We ran HSE06 on NbTiCN in P2/m and found that its electronic density of states near the Fermi level (within about 0.2 eV) is 0.272 states/eV per atom.